DFT results

The V_Sc^{0} defect in cubic Laves phase ScCo2 (supercell size: 24 atoms) was studied in DFT (PBE) (remark: doubtful), where its total spin moment m_s of the cell equals 17.16 Bohr magnetons.
The O_i^{0} defect in orthorhombic chromium(III) oxychloride (Pmmn) (supercell size: 24 atoms) was studied in rev-vdW-DF2, where its total spin moment m_s of the cell equals 24 Bohr magnetons and its max. atomic spin moment m_s equals 2.843 Bohr magnetons.